Calculated properties

- near-interfacial H_i defect in an a-Hf0.5Zr0.5O2/a-SiO2 stack, on the a-Hf0.5Zr0.5O2 side, 4.5 Å from interface 1, bonds: 1 O at charge +2, 1 Hf and 1 Zr at charge -2: HSE06 (remark: one site in one model; shallow levels aren't counted; its depth differs with its charge) stable charge state at the a-Hf0.5Zr0.5O2 VBM 2 e, equilibrium charge state at EF = EC in a-Hf0.5Zr0.5O2 -2 e